{"formula": "Li8PuS6", "sg": "R-3", "xc": "r2SCAN shifted to the HSE06 gap", "refractive index at long wavelengths": 2.16, "electronic permittivity": 4.66, "refractive index at 589 nm": 2.33, "birefringence at long wavelengths": 0.050, "birefringence at 589 nm": 0.112, "onset of direct absorption at 1 per μm [eV]": 2.22}
{"formula": "TaIn₂Cl₆", "sg": "#139", "xc": "r2SCAN+rVV10 shifted to the HSE06 gap", "refractive index at long wavelengths": 2.11, "electronic permittivity": 4.45, "refractive index at 589 nm": 2.20, "birefringence at long wavelengths": 0.055, "birefringence at 589 nm": 0.068, "onset of direct absorption at 1 per μm [eV]": 2.54}
{"formula": "Ru3(CO)6Cl6·8H2O", "sg": "P-1", "xc": "r2SCAN+rVV10 shifted to the HSE06 gap", "refractive index at long wavelengths": 1.76, "electronic permittivity": 3.10, "refractive index at 589 nm": 1.81, "birefringence at long wavelengths": 0.048, "birefringence at 589 nm": 0.054, "onset of direct absorption at 1 per μm [eV]": 2.46}
{"formula": "MgBa₃Si₂", "sg": "#72", "xc": "r2SCAN shifted to the HSE06 gap", "refractive index at long wavelengths": 3.98, "electronic permittivity": 15.8, "refractive index at 589 nm": 4.19, "birefringence at long wavelengths": 0.575, "birefringence at 589 nm": 0.967, "onset of direct absorption at 1 per μm [eV]": 0.66}
{"formula": "CsXeF₇", "sg": "#198", "xc": "r2SCAN shifted to the HSE06 gap with spin–orbit coupling", "refractive index at long wavelengths": 1.73, "electronic permittivity": 3.00, "refractive index at 589 nm": 1.78, "Abbe number": 19, "onset of direct absorption at 1 per μm [eV]": 4.38, "theoretical onset above band gap [eV]": 0.01}
{"formula": "MnN₂H₆Br₂", "sg": "#12", "xc": "r2SCAN+U+rVV10 shifted to the HSE06 gap", "refractive index at long wavelengths": 1.75, "electronic permittivity": 3.07, "refractive index at 589 nm": 1.78, "birefringence at long wavelengths": 0.094, "birefringence at 589 nm": 0.102, "Abbe number": 36}
{"formula": "Bi₂YO₄I", "sg": "#123", "xc": "r2SCAN shifted to the HSE06 gap", "refractive index at long wavelengths": 2.41, "electronic permittivity": 5.81, "refractive index at 589 nm": 2.56, "birefringence at long wavelengths": 0.091, "birefringence at 589 nm": 0.116, "onset of direct absorption at 1 per μm [eV]": 2.70}
{"formula": "W₂AlFeO₈", "sg": "#2", "xc": "r2SCAN+U shifted to the HSE06 gap", "refractive index at long wavelengths": 2.56, "electronic permittivity": 6.54, "refractive index at 589 nm": 2.25, "birefringence at long wavelengths": 0.215, "birefringence at 589 nm": 0.491, "onset of direct absorption at 1 per μm [eV]": 1.20}
{"formula": "Sr2WMoO6", "sg": "P21/c", "xc": "r2SCAN+U shifted to the HSE06 gap", "refractive index at long wavelengths": 2.38, "electronic permittivity": 5.66, "refractive index at 589 nm": 2.74, "birefringence at long wavelengths": 0.169, "birefringence at 589 nm": 0.634, "onset of direct absorption at 1 per μm [eV]": 1.99}
{"formula": "CuCsH₂", "sg": "#166", "xc": "r2SCAN shifted to the HSE06 gap", "refractive index at long wavelengths": 2.16, "electronic permittivity": 4.68, "refractive index at 589 nm": 2.47, "birefringence at long wavelengths": 0.056, "birefringence at 589 nm": 0.115, "onset of direct absorption at 1 per μm [eV]": 1.81}
{"formula": "Mg₂Fr₃F₇", "sg": "#139", "xc": "r2SCAN shifted to the HSE06 gap with spin–orbit coupling", "refractive index at long wavelengths": 1.59, "electronic permittivity": 2.54, "refractive index at 589 nm": 1.61, "birefringence at long wavelengths": 0.001, "birefringence at 589 nm": 0.001, "Abbe number": 74}
{"formula": "Sr₂BN₂Cl", "sg": "#62", "xc": "r2SCAN shifted to the HSE06 gap", "refractive index at long wavelengths": 1.84, "electronic permittivity": 3.39, "refractive index at 589 nm": 1.88, "birefringence at long wavelengths": 0.128, "birefringence at 589 nm": 0.145, "Abbe number": 30}
{"formula": "Sn₂Cd₂AsP₃", "sg": "#5", "xc": "r2SCAN+rVV10 shifted to the HSE06 gap", "refractive index at long wavelengths": 3.26, "electronic permittivity": 10.6, "refractive index at 589 nm": 3.87, "birefringence at long wavelengths": 0.030, "birefringence at 589 nm": 0.069, "onset of direct absorption at 1 per μm [eV]": 1.10}
{"formula": "HgAsS₂", "sg": "#5", "xc": "r2SCAN+rVV10 shifted to the HSE06 gap", "refractive index at long wavelengths": 2.76, "electronic permittivity": 7.60, "refractive index at 589 nm": 3.04, "birefringence at long wavelengths": 0.367, "birefringence at 589 nm": 0.478, "onset of direct absorption at 1 per μm [eV]": 2.56}
{"formula": "Ca₄Sb₂S", "sg": "#122", "xc": "r2SCAN+rVV10 shifted to the HSE06 gap", "refractive index at long wavelengths": 2.85, "electronic permittivity": 8.11, "refractive index at 589 nm": 3.62, "birefringence at long wavelengths": 0.087, "birefringence at 589 nm": 0.255, "onset of direct absorption at 1 per μm [eV]": 2.03}
{"formula": "PbAlO₂H₂F₃", "sg": "#2", "xc": "r2SCAN+rVV10 shifted to the HSE06 gap", "refractive index at long wavelengths": 1.70, "electronic permittivity": 2.89, "refractive index at 589 nm": 1.72, "birefringence at long wavelengths": 0.019, "birefringence at 589 nm": 0.023, "Abbe number": 46, "experiment": "refractive index = 1.682 (artroeite, single crystal, at 589 nm, middle principal value)"}